Crystal; System; Method; Remark; Quadrupole coupling C_Q of ¹⁷O [MHz]
amorphous InGaZnO₄ cooled from the melt at 270 K/ps; "O atom (bonded to 1 In, 1 Ga and 1 Zn; 3.12 Å from the defect) at an O vacancy holding one H (charge -1; as H on metal; the missing O was bonded to 1 In and 2 Ga; nearest metals Ga at 1.7 Å, Ga at 1.8 Å, In at 2.5 Å, Ga at 3.4 Å and Zn at 3.4 Å)"; HSE06 on r2SCAN geometries; "such values missed their lab check; a learned potential made the glass; metals trap two of the electrons, and in HSE06 such forms are almost never as stable as charge +1; includes a lasting rearrangement of the glass"; 4.73